First-principles data

4H-silicon carbide [P6_3mc], O–vacancy defect pair (O_C–v_C), 4H polytype, charge +1, spin 1/2, on the hexagonal site of C and the quasi-cubic site of C, about Cs symmetry, nucleus: Si with 4 C at 1.88 to 1.90 Å, 3.06 Å from the atom with the most spin, mean of 2 alike by PBEsol on HSE06 geometries (remark: the isotropic part lacks core polarization) → isotropic ²⁹Si hyperfine coupling a -20.8 MHz, axial ²⁹Si hyperfine coupling b (A∥ = a + 2b) -2.35 MHz
diamond cubic Si [Fd-3m], Al on Si's site next to Pt on Si's site, charge 0, spin 1/2, about C1 symmetry, nucleus: Si with 4 Si at 2.35 to 2.36 Å, 3.78 Å from the atom with the most spin by PBEsol on HSE06 geometries (remark: the isotropic part lacks core polarization) → isotropic ²⁹Si hyperfine coupling a -15.9 MHz, axial ²⁹Si hyperfine coupling b (A∥ = a + 2b) -3.37 MHz
β-gallium oxide [C2/m], Si–vacancy defect pair (Si_Ga–v_Ga), charge -1, spin 1/2, on the Ga site with 4 O at a mean 1.84 Å and the Ga site with 4 O at a mean 1.84 Å, about Cs symmetry, nucleus: Si with 6 O at 1.74 to 1.86 Å, part of the defect, 3.82 Å from the atom with the most spin by hybrid DFT (HSE06) (remark: this charge is never the stable one; the isotropic part lacks core polarization) → isotropic ²⁹Si hyperfine coupling a 0.80 MHz, axial ²⁹Si hyperfine coupling b (A∥ = a + 2b) -0.28 MHz
alpha-quartz SiO2 [P3221], Pb on Si's site, charge +1, spin 1/2, about C1 symmetry, nucleus: Si with 4 O at 1.58 to 1.70 Å, 1.7 Å from the atom with the most spin by hybrid DFT (HSE06) (remark: HSE06, which gave the structure, may spread the hole too far; the isotropic part lacks core polarization) → isotropic ²⁹Si hyperfine coupling a 31.4 MHz, axial ²⁹Si hyperfine coupling b (A∥ = a + 2b) 0.71 MHz
beta-Si3N4 [P63/m], O on N's site next to P on Si's site, charge +1, spin 1/2, on the N site with 3 Si at a mean 1.73 Å, about Cs symmetry, nucleus: Si with 4 N at 1.71 to 1.79 Å, 2.76 Å from the atom with the most spin, mean of 2 alike by DD-PBE0 on HSE06 geometries (remark: this charge is never the stable one; the isotropic part lacks core polarization) → isotropic ²⁹Si hyperfine coupling a -5.10 MHz, axial ²⁹Si hyperfine coupling b (A∥ = a + 2b) -1.33 MHz
Si2N2O (disilicon dinitride oxide) [Cmc2_1], substitutional Sb on the Si site (Sb_Si), charge 0, spin 1/2, about C1 symmetry, nucleus: Si with 1 O at 1.63 Å and 3 N at 1.69 to 1.72 Å, 3.07 Å from the atom with the most spin by DD-PBE0 on HSE06 geometries (remark: the isotropic part lacks core polarization) → isotropic ²⁹Si hyperfine coupling a 8.83 MHz, axial ²⁹Si hyperfine coupling b (A∥ = a + 2b) -0.81 MHz
zinc-blende Si0.5Ge0.5, vacancy–vacancy defect pair (v_Ge–v_Si), an ordered alloy, charge -1, spin 1/2, about C1 symmetry, nucleus: Si with 3 Ge at 2.41 to 2.50 Å, 4.42 Å from the atom with the most spin by r2SCAN on HSE06 geometries (remark: the ground state is unsure; sensitive to the k-mesh; rough, as it's sensitive to the k-mesh; the isotropic part lacks core polarization) → isotropic ²⁹Si hyperfine coupling a -93.9 MHz, axial ²⁹Si hyperfine coupling b (A∥ = a + 2b) -4.41 MHz